{"formula": "B-type AlP3O9", "xc": "HSE06", "high-frequency relative permittivity": 2.18, "refractive index n": 1.48, "optical birefringence": 0.018, "optical reflectivity at photon energies below Eg": 0.037, "electronic dipole polarizability [Å³ per formula unit]": 12.3, "measured": "AlP3O9 (amorphous): refractive index 1.531 (at 546.06 nm, melt-quenched glass)"}
{"formula": "Ca2Zr7O16", "sg": "R-3", "case": "T/K = 600", "xc": "r2SCAN", "upper cut-off frequency enclosing 50% of the integrated spectral thermal conductivity κ(ω) for 100 nm grains [cm⁻¹]": 88, "upper cut-off frequency enclosing 90% of the integrated spectral thermal conductivity κ(ω) for 100 nm grains [cm⁻¹]": 223}
{"formula": "Ba2SrZr2O7", "sg": "I4/mmm", "xc": "HSE06", "high-frequency relative permittivity": 3.94, "refractive index n": 1.99, "optical birefringence": 0.015, "optical reflectivity at photon energies below Eg": 0.109, "electronic dipole polarizability [Å³ per formula unit]": 22.4}
{"formula": "MgB9N", "sg": "R-3m", "xc": "r²SCAN+SOC", "thermoelectric power of the undoped crystal parallel to the a axis at 900 K [μV/K]": -361, "thermoelectric power of the undoped crystal parallel to the c axis at 900 K [μV/K]": -206}
{"formula": "ZrTi2Ni4As4", "sg": "Pm", "case": "holes", "xc": "r²SCAN+SOC", "remark": "The undoped crystal's own electrons and holes change the coefficient by 10 μV/K or more up to 10²¹ per cm³ at 300 K, up to 10²¹ at 600 K and up to 10²¹ at 900 K, and the second set's often at heavier doping and lower temperature too. Those values, of which some even have their sign reversed, hang on the overlap, and on giving electrons and holes the same relaxation time. r2SCAN can close a real gap. HSE06 gives these bands no gap", "thermopower at 300 K for a doping level of 1e+18 cm⁻³ [μV/K]": -2, "thermopower at 300 K for a doping level of 1e+19 cm⁻³ [μV/K]": -1, "thermopower at 300 K for a doping level of 1e+20 cm⁻³ [μV/K]": 4, "thermopower at 300 K for a doping level of 1e+21 cm⁻³ [μV/K]": 27}
{"formula": "Na2SeO4", "sg": "Fddd", "case": "holes in the valence band", "xc": "HSE06+SOC", "remark": "The holes are so heavy that they may hop rather than move in bands, which the calculation assumes", "thermopower at 600 K for a doping level of 1e+18 cm⁻³ [μV/K]": 818, "thermopower at 600 K for a doping level of 1e+19 cm⁻³ [μV/K]": 620, "thermopower at 600 K for a doping level of 1e+20 cm⁻³ [μV/K]": 421, "thermopower at 600 K for a doping level of 1e+21 cm⁻³ [μV/K]": 221}
{"formula": "La3CuSiS7", "sg": "P6_3", "case": "T/K = 600", "xc": "r2SCAN", "cubic anharmonic force as a percentage of the harmonic force at classical thermal displacements": 25, "100 × τ_4ph⁻¹/τ_total⁻¹ for heat-carrying modes": 8, "wave-like tunneling share of κL in percent": 16}
{"formula": "Mo2C", "sg": "Pnnm", "xc": "r2SCAN", "electron-phonon resistivity at 300 K [μΩ cm]": 22.0, "measured": "Mo2C (hexagonal, P63/mmc): resistivity 57 μΩ cm"}